{"formula": "Sc₂CoGa₈", "sg": "P4/mmm", "case": "(113) face", "xc": "RPBE", "remark": "on (113), next to Ga and Sc", "E_ads(dissociated N₂, adjacent fragments, RPBE) [eV]": 0.19}
{"formula": "Ca₄In₂N", "sg": "I4₁/amd", "case": "(101) face", "xc": "RPBE", "remark": "on (101), next to Ca, In and N", "E_ads(dissociated N₂, adjacent fragments, RPBE) [eV]": 0.74}
{"formula": "Sr₄In₂N", "sg": "I4₁/amd", "case": "(101) face", "xc": "RPBE", "remark": "on (101), next to In, N and Sr", "E_ads(dissociated N₂, adjacent fragments, RPBE) [eV]": 0.26}
{"formula": "Ti3P-type Ta₃Ge", "case": "(110) face", "xc": "RPBE", "remark": "on (110), next to Ta", "E_ads(dissociated N₂, adjacent fragments, RPBE) [eV]": -2.89}
{"formula": "TaNiSi", "sg": "Pnma", "case": "(210) face", "xc": "RPBE", "remark": "on (210), next to Ni, Si and Ta", "E_ads(dissociated N₂, adjacent fragments, RPBE) [eV]": -0.55}
{"formula": "Heusler Ni2ZrIn", "sg": "Fm-3m", "case": "(110) surface", "xc": "RPBE", "remark": "on (110), next to In, Ni and Zr", "E_ads(dissociated N₂, adjacent fragments, RPBE) [eV]": -0.31}
{"formula": "MnGa₄", "sg": "Im-3m", "case": "(110) face", "xc": "RPBE", "remark": "on (110), next to Ga and Mn", "E_ads(dissociated N₂, adjacent fragments, RPBE) [eV]": 1.40}
{"formula": "MnFeB₃", "sg": "Cmcm", "case": "(131) face", "xc": "RPBE", "remark": "on (131), next to B and Mn", "E_ads(dissociated N₂, adjacent fragments, RPBE) [eV]": -0.24}
{"formula": "orthorhombic triiron boride", "sg": "Pnma", "case": "(011) face", "xc": "RPBE", "remark": "on (011), next to B and Fe", "E_ads(dissociated N₂, adjacent fragments, RPBE) [eV]": 0.19}
{"formula": "Pt₄Cd₃In", "sg": "I4/mmm", "case": "(114) face", "xc": "RPBE", "remark": "on (114), next to Cd, In and Pt", "E_ads(dissociated N₂, adjacent fragments, RPBE) [eV]": 4.36}
{"formula": "ScCoAl", "sg": "Amm2", "case": "(100) surface", "xc": "RPBE", "remark": "on the Sc side of (100), next to Al, Co and Sc", "E_ads(dissociated N₂, adjacent fragments, RPBE) [eV]": -1.98}
{"formula": "quaternary Heusler TiFeCoAl", "case": "(110) face", "xc": "RPBE", "remark": "on (110), next to Al, Co, Fe and Ti", "E_ads(dissociated N₂, adjacent fragments, RPBE) [eV]": -2.06}
{"formula": "ThScGe₄", "sg": "Amm2", "case": "(102) face", "xc": "RPBE", "remark": "on the second side of (102), next to Ge, Sc and Th", "E_ads(dissociated N₂, adjacent fragments, RPBE) [eV]": -0.92}
{"formula": "WPt", "sg": "Fd-3m", "case": "(111) face", "xc": "RPBE", "remark": "on the W3Pt side of (111), next to Pt and W", "E_ads(dissociated N₂, adjacent fragments, RPBE) [eV]": -1.95}